Calculated properties

1. the reaction SiHBr* → SiH* + Br* on Si-terminated C54-TiSi2(111): r2SCAN+rVV10//rev-vdW-DF2 (remark: not checked against measurements) Δ_rE for separately adsorbed species 0.12 eV
2. bixbyite In2O3, F interstitial defect paired with a H interstitial defect (F_i–H_i), charge +1, spin 1/2, about C1 symmetry, nucleus: In with 6 O at 2.08 to 2.27 Å, 2.27 Å from the atom with the most spin: PBEsol on HSE06 geometries (remark: the defect's images may have set the spin's place) e²Qq/h of ¹¹⁵In 230 MHz, Voronoi spin population of the atom -0.004 electrons
3. H/Si(110) surface, H-covered everywhere but the reaction site, reaction SiH3* → SiH* + H2(g) (elimination from an adsorbed fragment; the group's H leaves with one of its own H atoms) at two bonded surface atoms (Si-SiH3 and Si-H), in-plane supercell area 1.25 nm²: r2SCAN+rVV10 (remark: not checked against measurements) ΔE to the non-interacting products (reaction energy) 2.18 eV, ΔE_r to the adsorbed product state, prior to desorption 2.10 eV, E_des of the gaseous product 0.08 eV
4. a-InGaZnO4 (low density, 5.53 g/cc), O atom (bonded to 1 In, 2 Ga and 1 Zn; 3.51 Å from the defect) at an O vacancy (charge 0; the missing O was bonded to 2 In and 1 Ga; nearest metals In at 1.5 Å, Ga at 1.7 Å, In at 2.5 Å, Zn at 3.2 Å and In at 3.5 Å): HSE06 on r2SCAN geometries (remark: such values missed their lab check; a learned potential made the glass) electric quadrupole coupling constant C_Q of the O-17 nucleus -3.75 MHz
5. two-atom system of uncharged Kr and Xe in free space, most stable electronic state found, E = 0 for the dissociated atoms: scalar-relativistic PBE0 (remark: the same calculation in r2SCAN missed its lab check on noble gases' repulsion below 80 eV) interaction energy at a separation of 0.3 Å 11281.4 eV, interaction energy at a separation of 0.35 Å 7714.9 eV, interaction energy at a separation of 0.4 Å 5323.6 eV, interaction energy at a separation of 0.45 Å 3781.8 eV, interaction energy at a separation of 0.5 Å 2786.0 eV, interaction energy at a separation of 0.6 Å 1624.4 eV
6. the aqueous cleavage of the Si-C bond of Si(OH)3-CH=CH2 (a cluster model of a low-k film, as made or after a plasma) by F⁻, 3 further explicit waters, etchant at 1 mol/L, associative path: r2SCAN-D4/SMD//B3LYP-D4 (remark: this method missed its lab check; the change with temperature is unreliable) common logarithm of the transition-state theory (TST) rate per bond per second in 1 molar etchant at 80 °C -7.1
7. wurtzite ZnO (space group P63mc), vacancy of Zn next to interstitial H, charge 0, spin 1/2, about C1 symmetry, nucleus: O with 4 Zn at 1.95 to 1.99 Å, 3.02 Å from the atom with the most spin: HSE atomic p spin population ρ_p (PAW sphere) 0.032 electrons
8. SiH3 adsorbed on the Co/Si-terminated (100) surface of CoSi precovered with Co at 20.5 nm⁻², slab cell with a surface area of 1.17 nm²: rev-vdW-DF2 (remark: an adsorbed state may be short-lived) net Bader charge of the adsorbate -0.07 e, adsorption-induced work function shift Δφ -0.06 eV, maximum harmonic vibrational wavenumber of the adsorbate 2121 cm^-1